When Cd4Au (space group I4/mmm) is calculated with GGA-PBEsol, the mean atomic volume is 19.9 A^3/atom. When GaAuSe2 (space group P-4m2) is calculated with HISS, the mean atomic volume is 24.2 A^3/atom.